HSE06@PBE run on CsRbH2 (space group R-3m), (11-20) slab, film 4.4 angstroms in thickness finished: calculated min. direct gap = 3.186 eV